Computed values

formula  symmetry  system  method  remark  result
Li$_{3}$O$_{4}$Sb  Pmn2$_{1}$  -  DFT-LDA  -  hole mass (harmonic mean over directions) 1.158 m_e
HfO$_{8}$Zr$_{3}$  Immm  -  BLYP  -  hole mass (harmonic mean over directions) 2.056 m_e
O$_{2}$SeY$_{2}$  P$\bar{3}$m1  -  GGA-PBE  -  hole mass (harmonic mean over directions) 0.658 m_e
KLaMgMoO$_{6}$  F$\bar{4}$3m  -  GGA-PBE  doubtful  hole mass (harmonic mean over directions) 1.528 m_e
Mo$_{4}$S$_{5}$Se$_{3}$  Cm  under biaxial strain of -3.6% in the (100) plane, other dimensions fixed  PBE+D3(BJ)  -  hole mass (harmonic mean over directions) 1.017 m_e; energy relative to the unstrained cell 42.54 meV/atom; mean in-plane stress, positive in tension -10.99 GPa
Mg$_{2}$S$_{3}$SeZn$_{2}$  P3m1  -  GLLB-SC  -  hole mass (harmonic mean over directions) 0.475 m_e
Hf$_{2}$O$_{6}$PbSr  P4/mmm  -  GGA-PBEsol  doubtful  hole mass (harmonic mean over directions) 1.474 m_e
Al$_{2}$LaLuO$_{6}$  I$\bar{4}$2m  -  GGA-PBEsol  -  hole mass (harmonic mean over directions) 0.992 m_e
MoS$_{4}$W  -  2D sheet, uniaxially strained in-plane by +1.5%, normal to a shortest lattice vector, remaining dimensions unchanged  GFN1-xTB (tight binding)  -  hole mass (harmonic mean over directions) 1.087 m_e; energy relative to the unstrained cell 2.040 meV/atom; uniaxial stress, positive in tension 1.409 N/m
InN$_{6}$Sc$_{5}$  P2/m  (001) in-plane biaxial strain of +2.4%  GGA-PBEsol  -  hole mass (harmonic mean over directions) 0.415 m_e; energy relative to the unstrained cell 18.15 meV/atom; mean in-plane stress, positive in tension 10.43 GPa
LuScAlN3  Imm2  -  DFT-LDA  doubtful: the gap is so narrow that the bands may be inverted  hole mass (harmonic mean over directions) 0.376 m_e
Al$_{2}$GaP$_{3}$  P3m1  in the unit cell of GaAl$_{2}$As$_{3}$  WC  -  hole mass (harmonic mean over directions) 0.214 m_e